Simulation summary

CHGNet 0.3.0 (machine-learned potential) predicts that MoP (space group P-6m2) (+2.25% shear strain between [1-100] and [11-20]) has a strain-induced change in total energy of 0.719 meV atom⁻¹ and a shear stress τ of 0.709 GPa.
DFT-PBEsol gives rhombohedral MoHfLi$_{2}$O$_{6}$ (space group #146) (biaxially strained by -0.8% in the (0001) plane) a strain-induced change in total energy of 1.509 meV atom⁻¹ and an average in-plane normal stress (+ tensile, − compressive) of -2.495 GPa.
DFT (LDA) predicts that TlSe-type TlInS2 (space group I4/mcm) (+4.5% shear strain between [001] and [100]) has a strain-induced change in total energy of 1.983 meV atom⁻¹ and a shear stress τ of 0.588 GPa.
rigid-ion Morse (force field) predicts that monoclinic ZrO2 (space group P21/c) (+0.8% biaxial strain in the (100) plane) has a strain-induced change in total energy of 2.291 meV atom⁻¹ and an average in-plane normal stress (+ tensile, − compressive) of 3.797 GPa.
PBE+D3 predicts that SnSiO4 (space group Cmmm) (+2% biaxial strain in the (001) plane) has a strain-induced change in total energy of 8.994 meV atom⁻¹ and an average in-plane normal stress (+ tensile, − compressive) of 6.800 GPa.
PET-OMat-S+D3(BJ) (machine-learned potential) gives tetragonal TiCuRbN$_{2}$ (space group #115) (biaxially strained by -0.8% in the (110) plane) a strain-induced change in total energy of 1.200 meV atom⁻¹ and an average in-plane normal stress (+ tensile, − compressive) of -1.533 GPa.
RPBE gives orthorhombic GaLiAsCl (space group #24) (biaxially strained by -2% in the (010) plane) a strain-induced change in total energy of 2.158 meV atom⁻¹ and an average in-plane normal stress (+ tensile, − compressive) of -0.710 GPa.
DFT-PBEsol gives tetragonal InCo$_{2}$Zr$_{2}$ (space group #127) (uniaxial strain ∥ [100]: +3%, transverse dimensions constant) a strain-induced change in total energy of 9.191 meV atom⁻¹ and a σ (uniaxial, tension positive) of 5.758 GPa.